Computed values

When C<sub>7</sub>H<sub>15</sub>NO<sub>5</sub> (P2<sub>1</sub>) is calculated with r2SCAN+rVV10 shifted to the HSE06 gap, the photon energy at which the direct absorption coefficient reaches 1 μm⁻¹ is 6.98 eV, the calculated E<sub>onset</sub> − E<sub>g</sub> is 0.27 eV, the photon energy at which the direct absorption coefficient reaches 10 μm⁻¹ is 7.81 eV, the direct absorption coefficient at 589 nm is 0.00 per μm and the η<sub>max</sub> of an ideal 0.5 μm thick solar cell (direct transitions only) is 0.0 %.